- wurtzite GaN with Zn on 33.3% of the cation sites and Nb on 16.7% of the cation sites, stress-free, one quasi-random Ga24Zn16Nb8N48 cell, lowest unconstrained path found for polarization reversal in 48 formula units: DFT (PBEsol) (remark: not checked against measurements) polarisation switching barrier 53.4 meV per formula unit
- Ag (space group Fm-3m), unsupported (111) film with a thickness of 4.98 nm, made, 21-monolayer film, J ∥ [10-1], 300 K: r2SCAN meta-GGA (remark: not checked against measurements) conductance per unit width in the ballistic limit 57.4 G₀/nm, area-normalized ballistic conductance 0.893 ×10¹⁵ S/m², ratio of ballistic conductance per cross-sectional area to that of the bulk 0.984, conductivity normalised by its bulk value at the same constant τ 0.945
- CH2NH on Ni(111): optB88-vdW//rev-vdW-DF2 (remark: the same calculation in rev-vdW-DF2 missed its lab check on binding energies) ΔG of adsorption at 200 °C and a pressure of 10 Pa, harmonic adsorbate model 0.06 eV, ΔG of adsorption at 300 °C and a pressure of 10 Pa, harmonic adsorbate model 0.32 eV, ΔG of adsorption at 400 °C and a pressure of 10 Pa, harmonic adsorbate model 0.59 eV
- V_OH defect (one H inside an O vacancy) in a-In-Ga-Zn-O with In:Ga:Zn = 1:4:1, per-site values, averaged: r2SCAN + transition-state theory (remark: a learned potential made the glass; not checked against measurements) lg(k/s⁻¹) for the lowest-barrier H jump from metal to metal at 100 °C in charge state +1 -13.4, lg(k/s⁻¹) for the lowest-barrier H jump from metal to metal at 250 °C in charge state +1 -5.7, lg(k/s⁻¹) for the lowest-barrier H jump from metal to metal at 400 °C in charge state +1 -1.5
- Si-doped InGaZnO4 (R3m, 11.1% of Zn sites substituted, 1.4×10²¹ cm⁻³), host crystal with unmixed Ga and Zn layers at its undoped r2SCAN lattice constants, regularly spaced neutral dopants, without spin-orbit effects: TASK on r2SCAN geometries (remark: not checked against measurements) E_F − E_C (rigid-band approximation, undoped host at the same electron concentration) 1.793 eV, rigid-band density of states at the Fermi level of the undoped host at the same electron concentration 3.1e+21 per eV per cm³
- the gas-phase reaction Si(NEtMe)4 + HF → SiF(NEtMe)3 + HNEtMe: PBE0-D3(BJ) (remark: not checked against measurements; the barrier from the reactants' complex may be much higher) enthalpy of activation at 298 K (one step, relative to separated reactants) 37.3 kJ mol⁻¹, ΔS‡ (298 K, 1 bar), one step, relative to separated reactants -165 J/(mol K)
- Nb_Hf substitutional defect in the TiN(001)/m-HfO2(010)/TiN(001) heterostructure with 3.7 O/nm² in excess, distance 2.9 Å to the electrode's outermost atomic plane, interface 1, bonds to 6 O, 9.4×10¹³ cm⁻²: DFT (PBEsol) (remark: one site in one model; only its sign was checked against measurements) ΔΦ_e, positive for increasing effective work function 0.01 eV
- gaseous trimethylaluminium dimer (Al2Me6), C atom (bonded to 3 H and Al; one of 4 alike), isolated molecule: r2SCAN on r2SCAN+rVV10 geometries ground-state QTAIM charge of C -0.63 e, C Bader charge (core-hole state, incl. hole charge) -1.33 e
- bare buckled-dimer Ge(100), p(2×2) cell, following hydrogen adsorption to 6.3 × 10¹⁴ cm⁻², removal of one surface atom as GeH(g), simulation cell with a 1.28 nm² cross-section parallel to the surface: rev-vdW-DF2//r2SCAN+rVV10 (remark: not checked against measurements; an upper bound) lowest removal energy found among the sites, with any ligands supplied by the surface 5.05 eV
- amorphous In-Ga oxide (In:Ga = 1:5), H atom (neighbours Ga at 1.65 Å (which has 4 O), Ga at 2.05 Å (5 O); nearest O at 2.52 and 2.62 Å) at an O vacancy holding one H (charge 0; as H on metal; the missing O was bonded to 3 Ga; nearest metals Ga at 1.8 Å, Ga at 2.0 Å, Ga at 2.7 Å, Ga at 3.1 Å and Ga at 3.4 Å): LAK on r2SCAN geometries (remark: not checked against measurements; a learned potential made the glass; this form is never the stable one in HSE06) ¹H isotropic hyperfine coupling constant 6.6 MHz, principal ¹H hyperfine coupling constant of least magnitude 5.5 MHz, ¹H hyperfine coupling tensor principal component (intermediate in magnitude) 5.9 MHz, largest-magnitude eigenvalue of the ¹H hyperfine matrix 8.3 MHz
- 0°-aligned HfS2-on-ZrS2 heterobilayer with AbC-BcA stacking order, site order bottom to top, uppercase = anion, coherently strained layers: rev-vdW-DF2 (remark: not checked against measurements) electrostatic potential offset between vacuum plateaus (top minus bottom) 16.8 mV, frequency of the shearing vibration between rigid layers 10.9 cm^-1, interlayer breathing mode frequency in the rigid-layer approximation 34.7 cm^-1
- gaseous TeH(vinyl), name: hydrido(vinyl)tellurium: ωB97M-V//ωB97X-D3(BJ) contribution of tellurium 5p atomic orbitals to the molecular orbital that loses an electron on vertical ionization 89 %, contribution of carbon 2p atomic orbitals to the molecular orbital that loses an electron on vertical ionization 10 %, hole-orbital RMS radius (vertical ionisation) 1.8 angstrom
- Ru, substitutional In: DFT (PBEsol) (remark: this method missed its lab check) ΔE_f at a hydrostatic volume change ΔV/V_0 = -1.5% 181 meV, ΔE_f at a hydrostatic volume change ΔV/V_0 = +1.5% -180 meV, E_f(ε) − E_f(0) for biaxial strain ε = -2% in the (001) plane 257 meV, E_f(ε) − E_f(0) for biaxial strain ε = +2% in the (001) plane -259 meV, formation energy change ΔE_form (uniaxial stress ∥ [100], -1% strain) 44 meV, formation energy change ΔE_form (uniaxial stress ∥ [100], +1% strain) -49 meV
- Co(CH3NC(CH2)NCH3)(Me-amd) adsorbed on Si-terminated CoSi2(111), Me-amd: N,N'-dimethylacetamidinate: rev-vdW-DF2 (remark: this method missed its lab check) formation energy relative to Co(s), CH4(g), NH3(g) and H2(g) 6.61 eV
- amorphous In-Ga-Zn oxide (In:Ga:Zn = 3:1:2), O atom (bonded to 2 In and 2 Zn; 3.14 Å from the defect) at interstitial H (charge -1; as a hydroxyl; nearest metals Ga at 2.4 Å, In at 2.6 Å, Zn at 2.7 Å, In at 2.7 Å and In at 2.9 Å): r2SCAN meta-GGA (remark: not checked against measurements; a learned potential made the glass; metals trap two of the electrons, and in HSE06 such forms are almost never as stable as charge +1; includes a lasting rearrangement of the glass; without the cell's charged background, about 0.2 eV higher per unit of positive charge; with the core hole its sign may differ) O 1s BE shift (initial state only) vs. mean O BE of the defect-free film -0.15 eV, defect-induced initial-state shift in the O 1s binding energy of the same atom -0.28 eV
- gaseous methoxo(methyl)bis(methylcyclopentadienyl)zirconium (Zr(MeCp)2Me(OMe)), C atom (bonded to 3 H and O), one molecule in free space: PBEsol ΔSCF on r2SCAN+rVV10 geometries (remark: its lab check passed, but lacked some of these elements) C 1s ionization potential (IP, relative to vacuum, aligned to one experimental line) 291.68 eV, XPS chemical shift of C 1s vs. C bonded to 4 H in CH4(g) 0.84 eV
- reaction SiHF2Cl(g) + e⁻ → SiHF2⁻(g) + Cl(g): PBE0-D3(BJ)//ωB97X-D3(BJ) (remark: not checked against measurements) reaction threshold energy from thermochemistry at 0 K 3.28 eV
- amorphous InGaZnO4 (cooled at 270 K/ps), O atom (of a hydroxyl; neighbours Ga at 1.92 Å (which has 4 O), Ga at 2.12 Å (5 O), Zn at 2.28 Å (5 O); H at 1.014 Å; 1.01 Å from the defect) at interstitial H (charge -1; as a hydroxyl; nearest metals Ga at 2.5 Å, Ga at 2.6 Å, Zn at 2.6 Å, In at 2.7 Å and Ga at 2.8 Å): r2SCAN ΔSCF (remark: a learned potential made the glass; it may ionize in a larger cell; metals trap two of the electrons, and in HSE06 such forms are almost never as stable as charge +1; includes a lasting rearrangement of the glass; without the cell's charged background, about 0.2 eV higher per unit of positive charge) core-electron binding energy shift ΔCEBE of O 1s from the O mean in the defect-free film 2.07 eV
- Cu2O(100) with 5.6 bridging OH per nm² (a model of copper's native oxide), inhibitor layer of ethanol (bound by EtOH + OH* → C2H5O* + H2O), 1.43 nm² cell: HSE06-D3(BJ)//r2SCAN+rVV10 (remark: r2SCAN+rVV10 missed its lab check on layers' densities and losses) reaction energy per added molecule from 0 to 0.7 per nm² -0.20 eV, reaction energy per added molecule from 0.7 to 1.4 per nm² -0.21 eV, reaction energy per added molecule from 1.4 to 2.1 per nm² -0.22 eV, reaction energy per added molecule from 2.1 to 2.8 per nm² -0.26 eV, reaction energy per added molecule from 2.8 to 3.5 per nm² -0.18 eV, reaction energy per added molecule from 3.5 to 4.2 per nm² -0.20 eV
- a-SiO2 with a surface OH coverage of 4.1 per nm², tricarbonyl(trimethylenemethane)ruthenium adsorbed on a full inhibitor layer of butyl(dimethylamino)dimethylsilane (bound by SiMe2(nBu)(NMe2) + H* → SiC6H15* + C2H7N; 2.1 per nm²), 1.45 nm² periodic slab, gas held at 10 Pa: transition-state theory on ωB97M-V//r2SCAN+rVV10 (remark: not checked against measurements; one patch of a glass that a learned potential made; the slab has a lower form; with estimated vibrations) log10 of the equilibrium fractional coverage by the intact molecule at 250 °C, ignoring reactions -9.9
- clean NiAl(110) surface, C atom (in C3NiO3; bonded to O and Ni) of reacted Ni(CO)4 (split into C3NiO3 (on Al and Ni) and CO (on Ni)), θ = 1.08 nm⁻²: r2SCAN ΔSCF on r2SCAN+rVV10 geometries (remark: not checked against measurements; other products may be lower) XPS chemical shift of C 1s vs. C bonded to O and Ni in the free Ni(CO)4 molecule, corrected by adding the adsorbate-free surface's work function -3.06 eV, initial-state part of the C 1s shift (relative to C bonded to O and Ni in gaseous Ni(CO)4, after adding the adsorbate-free surface's work function) -0.03 eV, final-state (screening) part of the C 1s shift (relative to C bonded to O and Ni in gaseous Ni(CO)4, after adding the adsorbate-free surface's work function) -3.03 eV
- clean W(110) surface, tetrakis(dimethylamido)molybdenum adsorbed on a full inhibitor layer of bis(dimethylamino)dimethylsilane (bound by SiMe2(NMe2)2 → SiC4H12N* + C2H6N*; 1.3 per nm²), less one molecule per cell,, cell footprint 1.48 nm²: r2SCAN+rVV10 (remark: not checked against measurements; the inhibitors move aside, over an unknown barrier) molecular E_ads, negative for exothermic adsorption -3.29 eV
- alpha-Al2O3 (space group R-3c), vacancy on the Al sublattice neighboring Si incorporated on the Al sublattice, charge 0, spin 1, about C1 symmetry, nucleus: O with 3 Al at 1.87 to 1.94 Å, with the most spin, mean of 2 alike: r2SCAN on HSE06 geometries (remark: in a test radical the isotropic part was over 25% off the all-electron value) a_iso(¹⁷O) -45.7 MHz, anisotropic ¹⁷O hyperfine coupling constant b (A∥ = a + 2b) -55.3 MHz
- Nb (space group Im-3m), W_Nb at the (112) CTB, laterally displaced from the ideal structure: PBEsol on r2SCAN geometries (remark: not checked against measurements) segregation energy at the site closest to the fault plane (negative = bound) 0.130 eV, minimum segregation energy among sites near the fault, negative if attractive 0.023 eV